monoclinic ordered Al0.5In1.5O3 [Cm]; r2SCAN; volumetric mass density 6.383 g/cm³; mean nearest-neighbour (NN) spacing 1.993 Å; a 11.73 Å; unit-cell parameter b 3.195 Å; length of lattice vector c 6.699 Å; β angle of the conventional unit cell 104.4 degrees
Zn2Ge3O8, (100) film, about 10 Å thick (on the ordered crystal's own axes), with Mg for the outermost Zn; HSE06; ionization potential (IP) 6.5 eV
trigonal lithium hexafluorozirconate, (10-10)-oriented surface, thickness t = 12.9 Å; PBEsol; conduction band minimum below the vacuum level 2.0 eV
trigonal Cu2In3 [P-3m1], point defect Zn_In (11-fold site), site fraction 1/18; PET-OMat-S (machine-learned potential); substitution energy E_sub -0.1 eV
hexagonal Mg2Rh [P-62m]; PBEsol; bulk elastic modulus 86 GPa
CeAgGe [P63mc]; r2SCAN; calculated energy gap 0.0 eV
orthorhombic ordered In0.25Al0.75P0.75As0.25 [Pmm2], neutral point defect V_Al (site 3 of 3), 32-site supercell; PBEsol+D3(BJ) (remark: doubtful: the moment doesn't fit the electron count, so bands are partly filled on this k-mesh); net magnetic moment of the simulation cell (spin only) 1.37 μB; highest spin moment of any atom 0.432 μB
TaIr [I41/amd], (101) surface, 10.6 Å film; LDA; N(E) within ~0.2 eV of EF 0.828 states/eV per atom
CaGa4O7 [C2/c], Se substituting for O (site 1 of 4), 1 in 14; HSE06 (remark: doubtful: it includes the strain energy of another functional's geometry); substitution energy E_sub 3.8 eV
monoclinic La2ScTiO6 [P2_1/c], (010)-oriented surface, thickness t = 11.3 Å; WC; conduction band minimum below the vacuum level 2.5 eV
zirconium(IV) sulfide, (001) slab, about 13 Å thick, with tellurium in place of the outermost sulfur; HISS+SOC (remark: doubtful: the k-points may have missed a band edge, or a crossing of bands); calculated Eg (direct) 0.492 eV
D019 Ti3In [P63/mmc], Pt substituting for In, 1 in 6; v2-sregTM; N(E) within ~0.4 eV of EF 1.292 states/eV per atom
Al6As5Sb [Pmm2], neutral Sb-on-As antisite (site 2 of 3), 72-atom cell, from the pure elements; r2SCAN+D3(BJ); defect formation energy 1.0 eV
tetragonal Ag2TlAlS4 [I-4], point defect Zn_Ag (site 1 of 2), site fraction 1/8; PBEsol (remark: doubtful); net magnetic moment of the simulation cell (spin only) 0.378 μB; highest spin moment of any atom 0.036 μB
rhombohedral ordered In0.5Ga0.5As [R3], neutral point defect As_i, 32-site supercell; r2SCAN; maximum host-atom displacement 0.829 Å
ZrCu2Zn [Fm-3m], neutral Zr vacancy, 32-atom cell, from the pure elements; rMS-RPBEl (remark: doubtful: it includes the strain energy of another functional's geometry); defect formation energy 1.8 eV
monoclinic WTaAs3 [C2/m]; PBEsol; average volume per atom 18 Å3/atom
trigonal Hf2TiSiC4 [P3m1], vanadium dopant on a Ti site, site fraction 1/4; HSE06; calculated maximum gap around the Fermi energy 1.385 eV; calculated energy of the lowest unoccupied state relative to the highest occupied state 0.000 eV; highest spin moment of any atom 0.105 μB
monoclinic ordered In0.75Ga0.25Se0.5S0.5 [Cm]; r2SCAN+D3(BJ); a 11.26 Å; unit-cell parameter b 3.915 Å; length of lattice vector c 9.566 Å
monoclinic Cd2Zn4SSe5 [Cm]; HSE06; E_form -0.8 eV per atom
trigonal CaPdSeO6 [P312], (11-20)-oriented surface, thickness t = 7.5 Å; r2SCAN; surface formation energy 1.4 J/m²
tetragonal Cs2AgCuBr6 [I4/mmm], (100)-oriented surface, thickness t = 14.8 Å; r2SCAN; conduction band minimum below the vacuum level 5.9 eV
NbWSSe3 [Pmn21], P substituting for S, 1 in 4; LDA; N(E) within ~0.4 eV of EF 0.485 states/eV per atom
B1 scandium arsenide, (001)-oriented surface, thickness t = 8.1 Å; HSE06 (remark: doubtful: it includes the strain energy of another functional's geometry); surface formation energy 0.7 J/m²